Simulation summary

Within r2SCAN on r2SCAN+rVV10 geometries, a surface Ru atom (bonded to 6 Al and 4 Ru, and to N and Sn of the adsorbate; 0.2 Å above the adsorbate-free surface's top heavy atom; one of 2 alike) beside intact adsorbed Sn(NMe2)4 on bare RuAl (110) substrate (coverage 1.00 × 10¹⁴ cm⁻²) (remark: partly dissociated, with a bond stretched by over 18%; at best metastable, as a reacted form is lower) is found to have an atoms-in-molecules (AIM) charge on Ru in the ground state of -1.27 e and a net Bader charge of the core-ionized ruthenium atom, core-hole charge included of -1.19 e.

A surface Ru atom (bonded to 9 Ru, and to Cl and Sn of the adsorbate; level with the adsorbate-free surface's top heavy atom) beside reacted SnCl4 (split into Sn (on Ru) and 4 × Cl (on Ru)) on clean (0001) surface of ruthenium (coverage 0.99 × 10¹⁴ cm⁻²) was studied in r2SCAN on r2SCAN+rVV10 geometries (remark: other products may be lower), where its atoms-in-molecules (AIM) charge on Ru in the ground state equals 0.05 e and its net Bader charge of the core-ionized ruthenium atom, core-hole charge included equals -0.22 e.